compound & space group & functional & remark & result \\
\hline
C2H6Zn & P2_1/c, #14 & mBEEF & doubtful & hole mass (harmonic mean over directions) 2.168 m_e \\
Ca1 I6 K2 Pb1 & Fm-3m, #225 & HSE06 & - & mean electron mass 0.33 m_e \\